Calculated properties

individual Ni atom on an uncovered AlN(10-10) substrate | transition-state theory on rev-vdW-DF2 with r2SCAN+rVV10's prefactor (remark: the same calculation in r2SCAN+rVV10 missed its lab check on barriers; functionals disagree on its spin) | adatom hop rate per path along the easy diffusion direction at 25 °C 1.7e+06 s⁻¹ | adatom hop rate per path along the easy diffusion direction at 100 °C 3.2e+07 s⁻¹ | adatom hop rate per path along the easy diffusion direction at 250 °C 9.2e+08 s⁻¹ | adatom hop rate per path along the easy diffusion direction at 400 °C 6e+09 s⁻¹